## underdense amorphous InGaZnO4 of density 5.24 g/cm³, 24 Ga atoms, sample 8, generated by quenching, no defect introduced
r²SCAN results
remark: not checked against measurements; a learned potential made the glass
initial-state Ga 1s core-electron binding energy (CEBE) relative to the mean of all Ga atoms, averaged across the 23 with bonds to 4 O: 0.01 eV